| crystal | symmetry | theory | remark | optical absorption edge at 1 μm⁻¹ (direct transitions only) [eV] | computed offset of the absorption onset above the band gap [eV] | optical absorption edge at 10 μm⁻¹ (direct transitions only) [eV] | absorption coefficient at 589 nm from direct transitions [per μm] | ideal PCE at 0.5 μm absorber thickness (direct transitions only) [%] |
|---|---|---|---|---|---|---|---|---|
| Ge₂LiO₆Y | C2/c, no. 15 | r2SCAN shifted to the HSE06 gap | - | 5.75 | 0.16 | 6.45 | 0.00 | 0.0 |
| C₃₈H₃₈O₄ | P1̄, no. 2 | r2SCAN+rVV10 shifted to the HSE06 gap | - | 4.02 | 0.17 | 4.07 | 0.00 | 0.0 |
| K₃O₆PmPr₂ | C2/m, no. 12 | r2SCAN shifted to the HSE06 gap | 4f levels left out | 5.18 | 0.07 | 5.42 | 0.00 | 0.0 |
| gallium fluoride | Pnma, no. 62 | r2SCAN shifted to the HSE06 gap | - | 8.04 | 0.33 | 8.42 | 0.00 | 0.0 |
| BaS₂Zn | Pnma, no. 62 | r2SCAN+rVV10 shifted to the HSE06 gap | - | 3.60 | 0.36 | 4.30 | 0.00 | 1.1 |
| Mg14CoMnO16 | Pmmm | r2SCAN+U shifted to the HSE06 gap | - | 4.91 | 1.23 | 5.11 | 0.00 | 0.1 |
| LaBr3 | Cmcm | r2SCAN+rVV10 shifted to the HSE06 gap | - | 4.27 | 0.45 | 4.64 | 0.00 | 0.0 |
| C₁₃H₁₅N₃O₂ | P1̄, no. 2 | r2SCAN+rVV10 shifted to the HSE06 gap | - | 3.39 | 0.04 | 3.64 | 0.00 | 1.7 |
| KLi₆O₆Sb | R3̄m, no. 166 | r2SCAN shifted to the HSE06 gap | - | 5.73 | 0.53 | 6.26 | 0.00 | 0.0 |
| C₁₈H₂₈CoF₆O₆ | P1̄, no. 2 | r2SCAN+rVV10 shifted to the HSE06 gap | - | 4.30 | 0.54 | 4.34 | 0.00 | 0.0 |
| B₂CaS₄ | Cc, no. 9 | r2SCAN shifted to the HSE06 gap | - | 3.84 | 0.29 | 4.18 | 0.00 | 0.2 |
| HO₈Se₂Tl₃ | C2/m, no. 12 | r2SCAN shifted to the HSE06 gap | - | 5.00 | 0.02 | 5.22 | 0.00 | 0.0 |
| CoF₅Zn | P2₁/c, no. 14 | r2SCAN+U shifted to the HSE06 gap | - | 4.18 | 0.03 | 4.76 | 0.00 | 0.0 |
| Cl₅Na₄Tl | Immm, no. 71 | r2SCAN+rVV10 shifted to the HSE06 gap | - | 3.85 | 0.04 | 4.46 | 0.00 | 0.1 |
| AgBr₄FeTl | I4̄, no. 82 | r2SCAN+U+rVV10 shifted to the HSE06 gap | - | 3.58 | 0.15 | 4.91 | 0.00 | 0.8 |
| C₆H₁₂O₄S | P2₁, no. 4 | r2SCAN+rVV10 shifted to the HSE06 gap | - | 6.00 | 0.69 | 7.21 | 0.00 | 0.0 |
| Al₇Mg₃O₂₂Si₄ | Amm2, no. 38 | r2SCAN shifted to the HSE06 gap | - | 5.35 | 2.22 | 8.74 | 0.00 | 0.2 |
| Br₄Na₂V | Cmmm, no. 65 | r2SCAN+U+rVV10 shifted to the HSE06 gap | - | 4.30 | 0.38 | 6.04 | 0.00 | 0.0 |
| BCoH₂NaO₉P₂ | P2₁/c, no. 14 | r2SCAN+U shifted to the HSE06 gap | - | 6.08 | 1.14 | 7.95 | 0.00 | 0.0 |
| Cs₂Cu₃F₁₂Zr | R3̄m, no. 166 | r2SCAN shifted to the HSE06 gap | - | 5.00 | 0.29 | 5.76 | 0.00 | 0.0 |
| C₃H₉ClOPdS | P2₁/c, no. 14 | r2SCAN+rVV10 shifted to the HSE06 gap | - | 4.19 | 0.04 | 4.25 | 0.00 | 0.0 |
| O₆RbTaTe | P3̄1c, no. 163 | r2SCAN shifted to the HSE06 gap | - | 4.75 | 0.71 | 5.32 | 0.00 | 0.0 |
| Cl₈EuSr₃ | I4/mmm, no. 139 | r2SCAN+rVV10 shifted to the HSE06 gap | - | 4.08 | 0.19 | 8.77 | 0.00 | 0.0 |
| strontium iodide | Pbca, no. 61 | r2SCAN+rVV10 shifted to the HSE06 gap | - | 5.05 | 0.11 | 5.31 | 0.00 | 0.0 |
| B₈O | C2/m, no. 12 | r2SCAN shifted to the HSE06 gap | - | 3.78 | 0.49 | 4.44 | 0.00 | 0.4 |
| In₆MoO₁₂ | R3̄, no. 148 | r2SCAN shifted to the HSE06 gap | - | 3.76 | 0.09 | 3.88 | 0.00 | 0.4 |
| B₃H₁₄Li₂N | Pnma, no. 62 | r2SCAN shifted to the HSE06 gap | - | 7.96 | 0.13 | 8.30 | 0.00 | 0.0 |
| GeO₆SrTe | P312, no. 149 | r2SCAN shifted to the HSE06 gap | - | 5.51 | 0.38 | 5.96 | 0.00 | 0.0 |
| FeLiO₈S₂ | P2₁, no. 4 | r2SCAN+U shifted to the HSE06 gap | - | 3.59 | 0.09 | 3.68 | 0.00 | 1.0 |
| Cu4Ge3SiO12 | Pmm2 | r2SCAN+rVV10 shifted to the HSE06 gap | - | 4.13 | 0.01 | 4.17 | 0.00 | 0.0 |
| BaCoO₆Te | C2, no. 5 | r2SCAN+U shifted to the HSE06 gap | - | 3.16 | 0.02 | 3.49 | 0.00 | 3.0 |
| Cl₇Na₃Te | Cm, no. 8 | r2SCAN+rVV10 shifted to the HSE06 gap | - | 3.86 | 0.17 | 3.94 | 0.00 | 0.1 |